Computed values

Task: estimate the r²SCAN+rVV10 result for SrHgSn2P2 in P-3m1.
Answer: bulk modulus B 38 GPa

Q: What does DFT (r2SCAN) give for Ag8MnGa7O8S8 in P1?
A: The cell volume per atom is 18.5 Å^3/atom.

Q: What does r²SCAN+rVV10 give for samarium formate (Sm(HCO2)3) in R3m, rhombohedral?
A: The theoretical density is 3.74 g/cm^3 and the energy relative to competing phases is 113 meV atom⁻¹.

Task: estimate the r²SCAN+rVV10 result for Tl2VO4(AsO4) in Amm2, orthorhombic.
Answer: net magnetic moment μ 0.00 Bohr magnetons per atom